- free-standing (010) slab of nonpolar orthorhombic (Pbcn) Hf0.5Zr0.5O2 with 6 cation layers, Miller indices referred to a 4.9 × 5.7 × 5.2 Å cell, alternating Hf and Zr planes, clean surface: LDA on r2SCAN+rVV10 geometries (remark: not checked against measurements; it may have no barrier to the lower form; only metastable) γ_surf (mean of both faces) 1.53 J/m², relative energy with the bulk monoclinic (P21/c) phase set to zero 603.7 meV per cation, magnitude of the vacuum potential step across the slab 0.28 eV